cubic Rb$_{2}$PdAgF$_{6}$ (space group No. 225) by PBEsol -> density 5.139 g cm⁻³, mean NN distance 2.278 angstrom, cell length a 8.641 angstrom, average of the 12 shortest interatomic distances from the Rb site 3.057 angstrom